Calculated properties

Task: estimate the r²SCAN-D4//ωB97X-D3(BJ) result for gaseous Ir(N(CH3)2)Cl2 (remark: strong spin-orbit coupling is left out).
Answer: S–T gap (E_triplet − E_singlet) 20.9 kJ/mol

Q: What does r²SCAN-D4//ωB97X-D3(BJ) give for gaseous Mo(NHSiH2NHSiH2N(CH3)2)(N(CH3)2)3?
A: The S–T gap (E_triplet − E_singlet) is 23.0 kJ/mol.

Q: What does PW6B95-D3(BJ)//ωB97X-D3(BJ) give for gaseous Ni(SiHCl2)(acac) (acac: acetylacetonate) (remark: a ground state's spin is unsure)?
A: The S–T gap (E_triplet − E_singlet) is 7.6 kJ/mol.

Q: What does PW6B95-D3(BJ)//ωB97X-D3(BJ) give for gaseous NiHCl2I (remark: spin-contaminated; a species has a lower, rearranged form)?
A: The S–T gap (E_triplet − E_singlet) is 0.9 kJ/mol.